r²SCAN run on cubic Mo (space group Im-3m), triaxial tension, σ1 = σ2 = σ3 finished: elastic modulus under equal triaxial loading (3B = 3 × bulk modulus) = 812 GPa
r²SCAN run on hexagonal AlN (space group P6_3mc), hexagonal wurtzite, hydrostatic expansion finished: elastic modulus under equal triaxial loading (3B = 3 × bulk modulus) = 635 GPa
r²SCAN run on cubic CoSi2 (space group Fm-3m), fluorite structure, under hydrostatic tensile loading finished: elastic modulus under equal triaxial loading (3B = 3 × bulk modulus) = 594 GPa